Computed values

compound	space group	system	method	result	observed
tetragonal Au4Zn3Al5	P-42m, No. 111	-	DFT-r2SCAN	width of the hyperbolic range of photon energy 0.00 eV; chroma C* 37; lightness L* 91; redness a* -7; yellowness b* 36; least plasma energy over polarisations 7.13 eV	-
KAlO2	P41212	gap: HSE06, wavelength: 589, thickness: 500	an independent-particle absorption spectrum (r2SCAN+rVV10, shifted to HSE06's gap)	calculated height of the onset of absorption above the band gap 1.07 eV; refractive index at 589 nm 1.60; birefringence at 589 nm 0.002	KAlO2 (cubic, Fd-3m): refractive index 1.603 (single crystal, at 589 nm)
trigonal PbGe5Te6	P3m1, No. 156	-	r2SCAN+rVV10, an upper bound	depth of the polar well 16.3 meV per atom	-
orthorhombic Cd2AlCl5	I222, No. 23	-	r2SCAN+rVV10	volume 31 Å³ per atom	-
monoclinic BiSe2	C2/m, No. 12	-	DFT-r2SCAN	density 6.59 g/cm³; energy above competing phases 32 meV/atom; cohesive energy 2.77 eV/atom	-
tetragonal Be2Th3Si2O4	I4/mmm, No. 139	-	DFT-r2SCAN	bulk modulus 135 GPa	-
monoclinic (NO2)H4F5	C2, No. 5	-	DFT-HSE06	calculated least direct gap 5.63 eV	-
NbOBrCl	C2/c	-	DFT-r2SCAN	volume 23 Å³ per atom	-
orthorhombic CsBeCl3	Amm2, No. 38	-	r2SCAN+rVV10	depth of the polar well 291.5 meV per atom; barrier to reversing the polarisation 291.5 meV per atom	-
monoclinic Ca2P2Se6	P2_1/c, No. 14	-	r2SCAN+rVV10	change of the mean refractive index with pressure 39.34 10⁻³ per GPa; largest stress-optic coefficient 20.62 per TPa; largest acousto-optic figure of merit for longitudinal sound 58.1 10⁻¹⁵ s³/kg; largest Brillouin figure n⁷p²/ρv 1922.2 10⁻⁹ m² s/kg	-
Tc2FeP4	C2/m	-	DFT-r2SCAN	magnetic moment 0.0 μB per atom	-
Ga3Si2HSe3	P-3m1	-	r2SCAN+rVV10	formation energy -0.4 eV per atom	-